First-principles data

- polar Pca2₁ Hf<sub>0.75</sub>Zr<sub>0.25</sub>O<sub>2</sub> containing Ca on 3.12% of cation sites together with compensating O-site vacancies on 1.56% of O sites, σ = 0, single SQS configuration, Hf<sub>23</sub>Zr<sub>8</sub>CaO<sub>63</sub>: HSE (remark: not checked against measurements) K<sub>VRH</sub> 212 GPa, arithmetic mean of the Voigt and Reuss shear moduli 109 GPa
- homogeneous gas-phase protolytic reaction between GaH<sub>2</sub>(C<sub>2</sub>H<sub>5</sub>) and H<sub>2</sub> producing GaH<sub>3</sub> and C<sub>2</sub>H<sub>6</sub>: ωB97X-D3(BJ) entropy of reaction at 298 K and 1 bar 2.7 J/(mol K), ΣZPE(products) − ΣZPE(reactants) 15.7 kJ mol⁻¹
- reaction AlH3(N(CH3)3)* → AlH3* + N(CH3)3* on Ir(111) precovered with 1.9 hfac per nm², 1.61 nm² cell, hfac: hexafluoroacetylacetonate: RPBE//rev-vdW-DF2 (remark: the barrier may be too high, as the path starts above the reactants' lowest state; only an estimate, as no saddle converged; the clean surface's value is doubtful; the clean surface's cell may differ in width; further bonds break past the saddle) transition-state energy relative to that on the clean surface, both referenced to the gas phase 1.14 eV
- gaseous WCl5(py), name: pentachloro(pyridine)tungsten: ωB97M-V without VV10//ωB97X-D3(BJ) dipole moment μ 7.56 D
- Ge, Cd<sub>Ge</sub> defect, at the measured lattice, charge -1, spin 1/2, about Cs symmetry, nucleus: Ge with 4 Ge at 2.44 to 2.45 Å, 3.92 Å from the atom with the most spin: r²SCAN on HSE06 geometries (remark: probably depends on the cell's size; sensitive to the k-mesh; the isotropic part lacks core polarization) isotropic component of the germanium-73 hyperfine tensor -4.28 MHz, b(⁷³Ge) (hyperfine tensor with A∥ = a + 2b) -1.58 MHz
- bare cobalt (0001) substrate, band of the symmetric Co-Mo stretch of Mo bonded to three Cl, five Co and O (mixed with the motion of the slab's own bonds; one mode per cell) at the reacting site after the step MoOCl4 → MoOCl3* + Cl*, cell area 0.8 nm²: r²SCAN+rVV10 (remark: the product may have lower forms) ⟨d⟩ of the stretching bonds 2.278 Å, axial component of the bond's Cartesian interatomic force constant 6.5 eV/Å²
- interstitial fluorine beneath the stepped Mo(321) surface, most favorable subsurface site in the top 2.15 Å for the most weakly adsorbed atom at a coverage of 10.8 F atoms per nm² (6 per supercell), the rest left on the surface: BEEF-vdW on rescaled rev-vdW-DF2 geometries (remark: the same calculation in rev-vdW-DF2 missed its lab check on pure metals) E<sub>rel</sub> with respect to F_ads 4.75 eV
- TiO<sub>2</sub> in the rutile structure with Al on 1 of the Ti sites and H on 1 of the interstitial sites in 8 formula units, most stable configuration found, (101)-oriented film pseudomorphic on MoO<sub>2</sub>, P1 symmetry: LDA (remark: not checked against measurements; for one orientation of the dopants; the film keeps a shear from its dopants' order) in-plane strain imposed via the basal lattice parameter (positive = tensile) 6.06 %, in-plane film strain due to the mismatch in c (positive if tensile) -5.34 %
- Mo2 N1 (space group I4<sub>1</sub>/amd, no. 141), freestanding (001) thin film (t = 1.19 nm), 18-layer slab, 300 K, transport along the lower-conductance in-plane ⟨100⟩ direction: r²SCAN (remark: not checked against measurements) width-normalised Sharvin conductance G<sub>Sh</sub>/W 6.25 G₀/nm, Sharvin conductance per unit area 0.408 ×10¹⁵ S/m², bulk-normalized ballistic conductance per area 0.442, conductivity normalised by its bulk value at the same constant τ 0.297
- a free-standing (110) film of 6 cation layers cut from tetragonal (P42/nmc) Hf0.5Zr0.5O2, indexed on a 3.6 × 3.6 × 5.2 Å cell, Hf and Zr in alternate planes, with 1 NH3 taken up on each face per 26 Å² cell: r²SCAN+rVV10 (remark: not checked against measurements; the bare film is only metastable; it may have no barrier to the lower form; sensitive to the arrangement of H; only metastable) ionization potential change ΔI compared with the bare slab (bulk valence band top to vacuum level, both faces averaged) -1.46 eV
- interstitial oxygen close to the interface of SiO<sub>2</sub> with the (11-20) face of 4H-SiC, 1.7 Å into the 4H-SiC from interface 2, bonded to 3 Si at charge +2, bonded to 1 C + 1 Si at charge -2: HSE (remark: one site in one model; the defect moves or rebonds away from this site; this method missed its lab check) isotropic part of the C-13 hyperfine tensor on the atom with the most spin, charge state +1 86.1 MHz
- bare Si<sub>0.5</sub>Ge<sub>0.5</sub>(100) in the p(2×2) buckled-dimer reconstruction, O atom (bonded to H and C) of intact adsorbed acetylacetone (enol), coverage 0.82 × 10¹⁴ cm⁻²: PBEsol ΔSCF on r²SCAN+rVV10 geometries (remark: not checked against measurements; one random arrangement of the alloy) core-level O 1s binding-energy shift relative to O bonded to H and C in gaseous Hacac -1.71 eV
- ferroelectric orthorhombic HfO<sub>2</sub>, Si<sub>Hf</sub>-Ta<sub>Hf</sub> complex, charge +1, C1 symmetry, atom: the defect's Si, with 4 O as neighbours: r²SCAN (remark: the structure may be metastable in r2SCAN) Einstein wavenumber ν̃_E in the stiffest direction with the remaining atoms held fixed 622 cm^-1, Einstein wavenumber along the intermediate principal axis (all other atoms fixed) 593 cm^-1, ν̃_E (softest axis, all other atoms fixed) 502 cm^-1
- 4H-SiC (space group P6<sub>3</sub>mc, no. 186), Ga<sub>Si</sub>-V<sub>C</sub> complex, 4H polytype, charge 0, spin 1/2, on the hexagonal site of Si and the quasi-cubic site of C, about Cs symmetry, nucleus: C with 4 Si at 1.87 to 1.89 Å, 4.88 Å from the atom with the most spin, mean of 2 alike: r²SCAN on HSE06 geometries (remark: in a test radical the isotropic part was over 25% off the all-electron value) A<sub>iso</sub>(¹³C) 27.7 MHz, b(¹³C) (where A∥ = a + 2b) 2.93 MHz
- 1T-ZrS<sub>2</sub> monolayer, free-standing, with adjacent upper-face and lower-face S vacancies at minimum separation and one Al atom: HSE06+rVV10 on r²SCAN+rVV10 geometries (remark: the same calculation in r2SCAN+rVV10 missed its lab check; the empty opening is metastable) energy of the most strongly bound site measured from the adatom state on the pristine sheet -0.33 eV, energy relative to an adatom on the pristine sheet at the transition state for passing through 0.22 eV
- clean α-Al<sub>2</sub>O<sub>3</sub>(0001) surface, Cl atom (bonded to Ta; Cl-Ta 2.44 Å) of intact adsorbed TaCl5, coverage 0.73 × 10¹⁴ cm⁻²: HSE06 ΔSCF on r²SCAN+rVV10 geometries (remark: not checked against measurements) Cl 2p3/2 BE shift from the 5-atom average of Cl bonded to Ta in gas-phase TaCl<sub>5</sub> -3.13 eV